According to HSEsol, monoclinic ZnB12O14(OH)10 (P21/c) has a formation energy of -2.1 eV/atom.